Calculated properties

OFR2 gives the zirconium titanium oxide Zr$_{3}$Ti$_{2}$O$_{5}$ (space group C2/m, #12) (remark: doubtful: it includes the strain energy of another functional's geometry) a mixing enthalpy with respect to C2/m TiO and C2/m ZrO of 26.69 meV atom⁻¹.